DFT results

Compound, Symmetry, System, Functional, Remark, Result
reaction Rh(EtCp)(cod)* → Rh(cod)* + (EtCp)* on Rh(211), -, "cod: 1,5-cyclooctadiene", RPBE//rev-vdW-DF2, this method puts whole depositions too far uphill, "reaction energy relative to isolated adsorbed species, without coadsorbate interactions -2.40 eV"
In-Ga-O in the amorphous phase (In:Ga at. ratio 2:1), -, "O atom (bonded to 3 In and 1 Ga; 3.40 Å from the defect) at interstitial H (charge -1; as H on metal; nearest metals Ga at 1.8 Å, In at 1.8 Å, In at 2.9 Å, Ga at 3.0 Å and Ga at 3.3 Å)", HSE06 on r²SCAN geometries, such values missed their lab check; a learned potential made the glass; usually not the lowest form at this charge, C_Q (e²qQ/h) of ¹⁷O 3.27 MHz
zinc-blende GaP, F-43m, "F on P's site, neutral, F relaxed off the site, like an interstitial beside a vacancy", HSE06 (partly with r²SCAN force constants) + T-matrix and Boltzmann transport, the same calculation in r2SCAN missed its lab check, critical defect concentration for a 10% drop in κ_L at 300 K 1.4e+18 per cm³; critical defect concentration for a 50% drop in κ_L at 300 K 2.3e+19 per cm³
low-density SiO2 glass, -, "one Kr atom, in the ring of 9 Si and 9 O forming one cell's limiting constriction, whose centre lies 2.76 Å from the nearest atom of the undistorted network, shortest contact 2.98 Å for Kr···O", r²SCAN+rVV10, the glass is a bond-switching model, "jump distance 4.9 angstrom; largest net host-atom displacement for the hop across the barrier 0.1 angstrom; single-hop migration barrier from the shallower site (coarser settings) 0.20 eV; barrier height of that single hop above the lower of its two minima, at coarser numerical settings 0.32 eV"
bare Ru(0001), -, "reaction Ti(NMe2)4 → Ti(NMe2)3* + NMe2* (Ti(NMe2)4 = tetrakis(dimethylamido)titanium) at a full inhibitor layer of acetic acid (bound by AcOH → C2H3O2* + ½ H2; 7.6 per nm²), less one molecule per cell,, 1.57 nm² cell, gas at 10 Pa", transition-state theory on rev-vdW-DF2//r²SCAN+rVV10, "not checked against measurements; a surface atom is drawn up, over an unknown barrier; from a constrained structure, not a true saddle; the final products' energy is unknown; with estimated vibrations", "log10 of the net turnover frequency in s⁻¹ at 150 °C, neglecting competing reactions -76.7; log10 of the net turnover frequency in s⁻¹ at 250 °C, neglecting competing reactions -63.4; log10 of the net turnover frequency in s⁻¹ at 350 °C, neglecting competing reactions -54.3"
(100)-oriented bcc W surface annealed after dosing with 3.7 O atoms per nm² at random positions, -, "configurational average (2 samples), supercell area A = 161 Å²", LAK + Boltzmann transport, the same calculation in r2SCAN missed its lab check; the bare face reconstructs in this cell, surface diffuseness 1 − p (0 = fully specular) 0.800; thickness-normalised excess resistivity Δρ·d for one surface of a thick film 18.34 μΩ cm nm
Al2O3 with an amorphous structure, -, "one Ar atom, at the diffusion-path bottleneck for a single cell, surrounding ring of 6 Al and 6 O, nearest atom of the undisturbed glass 0.88 Å from the centre, closest gas–glass pair Ar–Al at 2.22 Å", r²SCAN+rVV10, not checked against measurements; a learned potential made the glass; bonds of the glass change; a lower path may be missing, "E_TS − E_gas for permeation (TS: highest point of the easiest path through the glass, gas: free-gas reference state) 5.41 eV; migration energy E_m (deepest site to the peak of the lowest-barrier path across the glass) 4.73 eV; zero-point energy (ZPE) correction to the energy barrier for permeation 0.04 eV"
gas-phase dissociative electron attachment e⁻ + InMe(OiPr) → InMe⁻ + OiPr, -, -, B2GP-PLYP-D3(BJ)//ωB97X-D3(BJ), not checked against measurements, thermochemical onset at 0 K 1.85 eV